First-principles data

Q: What does r²SCAN+rVV10 give for free-standing rs-AlN(100) (bulk space group Fm-3m, thickness of 5 cation layers) (bare) (remark: not checked against measurements)?
A: The surface excess stress parallel to the cell edge of length 2.85 Å (positive values indicate tension) is 6.18 N/m, the surface stress component perpendicular to the 2.85 Å axis (positive in tension) is 6.18 N/m and the shear surface stress abs(f12) (axis 1 along the 2.85 Å lattice vector) is 0.00 N/m.